Simulation summary

clean W(110) surface, reaction Hf(OtBu)4 → Hf(OtBu)3* + OtBu* (Hf(OtBu)4 = tetrakis(tert-butoxo)hafnium) at a full inhibitor layer of butanethiol (bound by BuSH → C4H9S* + ½ H2; 6.1 per nm²), less one molecule per cell,, 1.48 nm² supercell, gas pressure 10 Pa by transition-state theory on optB88-vdW//r2SCAN+rVV10 (remark: not checked against measurements; a surface atom is drawn up, over an unknown barrier; from a constrained structure, not a true saddle; the reference layer relaxed to a lower form; with estimated vibrations) -> log10 of the rate constant of the reaction from the adsorbed state in s⁻¹ (250 °C) -53.1
amorphous HfO2 with 6.7 OH per 100 Å² of surface, reaction O-H* + HfCl4 → O-HfCl3* + HCl at a full inhibitor layer of 1,2,4-triazole (bound by triazole + OH* → C2H2N3* + H2O; 4.2 per nm²), 1.19 nm² supercell, gas pressure 10 Pa by transition-state theory on HSE06-D3(BJ)//r2SCAN+rVV10 (remark: not checked against measurements; from a constrained structure, not a true saddle; one patch of a glass that a learned potential made; with estimated vibrations) -> log10 of the rate constant of the reaction from the adsorbed state in s⁻¹ (250 °C) -13.9
amorphous SiO2 with 4.1 OH per 100 Å² of surface, reaction O-H* + Ir(MeCp)(chd) → O-Ir(MeCp)(chd·H)* (Ir(MeCp)(chd) = (1,3-cyclohexadiene)(methylcyclopentadienyl)iridium), 1.45 nm² supercell, gas pressure 10 Pa by transition-state theory on HSE06-D3(BJ)//r2SCAN+rVV10 (remark: r2SCAN+rVV10 missed its lab check on sticking probabilities; one patch of a glass that a learned potential made; the saddle may be that of another motion; the slab has a lower form; with estimated vibrations) -> log10 of the rate constant of the reaction from the adsorbed state in s⁻¹ (250 °C) 2.6
bare Ru(0001), reaction [C4H9S]* + HfCpCl3 → Cl* + [C4H9S]Hf(C5H5)Cl2 (HfCpCl3 = trichloro(cyclopentadienyl)hafnium) at a full inhibitor layer of butanethiol (bound by BuSH → C4H9S* + ½ H2; 5.7 per nm²), less one molecule per cell,, 1.57 nm² cell, gas at 10 Pa by transition-state theory on optB88-vdW//r2SCAN+rVV10 (remark: not checked against measurements; from a constrained structure, not a true saddle; with estimated vibrations) -> log10 of the rate constant of the reaction from the adsorbed state in s⁻¹ (250 °C) -4.1
amorphous Al2O3 with 7.2 OH per nm², reaction WOCl4 → WOCl3* + Cl* at a full inhibitor layer of aniline (bound by aniline + OH* → C6H6N* + H2O; 4.5 per nm²), 1.11 nm² cell, gas at 10 Pa by transition-state theory on rev-vdW-DF2//r2SCAN+rVV10 (remark: not checked against measurements; from a constrained structure, not a true saddle; one patch of a glass that a learned potential made; the slab has a lower form; with estimated vibrations) -> log10 of the rate constant of the reaction from the adsorbed state in s⁻¹ (400 °C) -22.3
clean Cu(111) surface, reaction SiH3(NSi2H6) → SiH3* + NSi2H6* at a full inhibitor layer of aniline (bound by aniline → C6H6N* + ½ H2; 5.4 per nm²), 1.48 nm² supercell, gas pressure 10 Pa by transition-state theory on optB88-vdW//r2SCAN+rVV10 (remark: not checked against measurements; from a constrained structure, not a true saddle; the top may be a constrained point on the way into the layer; with estimated vibrations) -> log10 of the rate constant of the reaction from the adsorbed state in s⁻¹ (250 °C) -43.6
bare TiN(100), reaction RuO4 → RuO3* + O* at a full inhibitor layer of 1,2,4-triazole (bound by triazole → C2H2N3* + ½ H2; 5.6 per nm²), 1.78 nm² cell, gas at 10 Pa by transition-state theory on optB88-vdW//r2SCAN+rVV10 (remark: not checked against measurements; from a constrained structure, not a true saddle; the top may be a constrained point on the way into the layer; with estimated vibrations) -> log10 of the rate constant of the reaction from the adsorbed state in s⁻¹ (250 °C) -2.8, log10 of the reaction probability per collision (250 °C) -14.1